Simulation summary

crystal; symmetry; case; functional; largest shift of a host atom [Å]
ZrHfSi2O8; I-4m2, tetragonal; neutral oxygen self-interstitial, calculated in a cell of 36 atoms; PBEsol; 0.730